Computed values

Formula  Space group  System  Theory  Remark  Solution energy of Rh relative to bulk Rh and diamond [eV]
C1 Ta2  P-3m1  substitutional Rh impurity at the C site  PBEsol on r2SCAN geometries  not checked against measurements  6.32